First-principles data

rhombohedral Y3Cu7Zn2 in R-3m, No. 166 by r2SCAN => n(Y 4d) per atom summed over filled states 2.4, centroid of the occupied Y 4d PDOS (E_F = 0) -2.28 eV, n(Cu 3d) per atom summed over filled states 9.7, centroid of the occupied Cu 3d PDOS (E_F = 0) -3.24 eV, n(Zn 3d) per atom summed over filled states 10, centroid of the occupied Zn 3d PDOS (E_F = 0) -7.58 eV
tetragonal SrNbIr2Al in I-4m2, No. 119 by r2SCAN => n(Nb 4d) per atom summed over filled states 4.2, centroid of the occupied Nb 4d PDOS (E_F = 0) -2.92 eV, n(Ir 5d) per atom summed over filled states 8.1, centroid of the occupied Ir 5d PDOS (E_F = 0) -3.26 eV, n(Al 3p) per atom summed over filled states 2.2, centroid of the occupied Al 3p PDOS (E_F = 0) -3.61 eV
MnCuZn4 in P4/mmm by r2SCAN => n(Mn 3d) per atom summed over filled states 5.8, centroid of the occupied Mn 3d PDOS (E_F = 0) -3.17 eV, n(Cu 3d) per atom summed over filled states 9.8, centroid of the occupied Cu 3d PDOS (E_F = 0) -3.52 eV, n(Zn 3d) per atom summed over filled states 10, centroid of the occupied Zn 3d PDOS (E_F = 0) -7.88 eV
tetragonal ScHfRuRh in P4mm, No. 99 by r2SCAN => n(Sc 3d) per atom summed over filled states 1.8, centroid of the occupied Sc 3d PDOS (E_F = 0) -2.56 eV, n(Hf 5d) per atom summed over filled states 2.9, centroid of the occupied Hf 5d PDOS (E_F = 0) -3.17 eV, n(Ru 4d) per atom summed over filled states 7.4, centroid of the occupied Ru 4d PDOS (E_F = 0) -2.60 eV
SrPd2As2 in I4/mmm by r2SCAN => n(Pd 4d) per atom summed over filled states 9.3, centroid of the occupied Pd 4d PDOS (E_F = 0) -3.21 eV, n(As 4s) per atom summed over filled states 1.7, centroid of the occupied As 4s PDOS (E_F = 0) -11.55 eV, n(As 4p) per atom summed over filled states 3.8, centroid of the occupied As 4p PDOS (E_F = 0) -3.85 eV
orthorhombic LaRuRhB2 in F222, No. 22 by r2SCAN => n(La 5d) per atom summed over filled states 1.9, centroid of the occupied La 5d PDOS (E_F = 0) -3.07 eV, n(La 4f) per atom summed over filled states 0.2, centroid of the occupied La 4f PDOS (E_F = 0) -2.19 eV, n(Ru 4d) per atom summed over filled states 7.2, centroid of the occupied Ru 4d PDOS (E_F = 0) -3.04 eV
Ru2HfGa in P4/mmm by r2SCAN => n(Ru 4d) per atom summed over filled states 7.4, centroid of the occupied Ru 4d PDOS (E_F = 0) -2.18 eV, n(Hf 5d) per atom summed over filled states 2.8, centroid of the occupied Hf 5d PDOS (E_F = 0) -2.94 eV, n(Ga 4s) per atom summed over filled states 1.0, centroid of the occupied Ga 4s PDOS (E_F = 0) -7.29 eV
triclinic C9H18F3O3STe2 in P-1, No. 2 by r²SCAN+rVV10 => n(Te 5s) per atom summed over filled states 1.8, occupied Te 5s band center relative to the valence band maximum -10.63 eV, n(Te 5p) per atom summed over filled states 3.5, occupied Te 5p band center relative to the valence band maximum -2.42 eV, n(S 3p) per atom summed over filled states 1.4, occupied S 3p band center relative to the valence band maximum -7.00 eV